Calculated properties

Crystal, Space group, System, Method, Remark, Result
RuAl, No. 221, "niobium atoms randomly occupying aluminum lattice sites, 11.8 defects per 100 lattice sites, i.e. 24% of the Al sublattice", DFT-PBEsol, -, typical spacing from one niobium atom to the closest other niobium atom 3.13 angstrom; typical interatomic distance from niobium to the closest aluminum atom 2.97 angstrom; typical interatomic distance from niobium to the closest ruthenium atom 2.59 angstrom; typical spacing from one aluminum atom to the closest other aluminum atom 2.97 angstrom; typical interatomic distance from aluminum to the closest ruthenium atom 2.58 angstrom; typical spacing from one ruthenium atom to the closest other ruthenium atom 2.97 angstrom
CuAl2, I4/mcm, "randomly placed Nb atoms on Al sites, 2.9 per 100 lattice sites, or 4% of the Al sites", DFT-PBEsol, many defects may have changed form on relaxing, typical spacing from one niobium atom to the closest other niobium atom 5.13 angstrom; typical interatomic distance from niobium to the closest copper atom 2.72 angstrom; typical interatomic distance from niobium to the closest aluminum atom 2.67 angstrom; typical spacing from one copper atom to the closest other copper atom 2.40 angstrom; typical interatomic distance from copper to the closest aluminum atom 2.51 angstrom; typical spacing from one aluminum atom to the closest other aluminum atom 2.71 angstrom